First-principles data

compound; space group; system; experiment; theory; remark; result
TiMoC; P3m1; (11-20) surface plane, 7.5 Å thick film; -; DFT (PBEsol); -; surface energy 3.30 J/m²
fcc nickel; -; -; ordered moment 0.6 μB (fcc, for Ni, 0 K, neutron diffraction); DFT (PBE); -; "density of states within about 0.2 eV of the Fermi level 1.695 states/eV per atom; mean Fermi velocity 2.758 10⁵ m/s; spin polarisation near the Fermi level -79.49 %; largest spin moment on one atom 0.627 μB"
ordered Sn0.4Ge0.3Si0.3; Imm2; -; -; LAK; -; density of states within about 0.4 eV of the Fermi level 0.049 states/eV per atom
ordered GaP0.25As0.75; Cm; (0 1 0) surface plane, 6.0 Å thick film; -; DFT (PBE); -; surface energy 0.63 J/m²
LiGaSe2; P-4m2; Co substituting for Li, 1 in 8; -; DFT (PBEsol); -; "lattice constant a 3.912 Å; lattice constant c 5.971 Å; mean distance from the doped site to its 4 nearest neighbours 2.358 Å; change in volume per atom -0.867 %"
GaN; R-3m; (11-20) surface, 9.4 Å film; "GaN (P63mc): ionisation energy 7.5 eV (p-type; sum of electron affinity and band gap)"; HSE06@PBE; -; ionization potential 4.86 eV
zinc silicon nitride; R3m; -; -; HSE06@PBE; -; computed smallest direct gap 2.066 eV
Ti2Se2STe; P3m1; -; -; r2SCAN+rVV10; doubtful: it includes the strain energy of another functional's geometry; energy of mixing from Ti2Se3Te and Ti2S3Te in the P3m1 structure 8.498 meV/atom
HfSSe; P3m1; -; -; MACE-MPA-0+D3(BJ) (machine-learned potential); -; energy of formation -1.54 eV per atom
WMo2S6; Cm; nanosheet, 1L nanosheet; -; HSE06 hybrid DFT; -; computed smallest direct gap 2.212 eV
YScInN3; Imm2; (0 1 0) surface plane, 4.7 Å thick film; -; DFT-LDA; doubtful: it includes the strain energy of another functional's geometry; surface energy 1.14 J/m²
ordered Ta0.25Nb0.75N; P-6m2; neutral vacancy on the N sublattice (next to 6 Nb), relative to the pure elements, supercell of 32 atoms; -; r2SCAN meta-GGA; -; defect formation energy 3.41 eV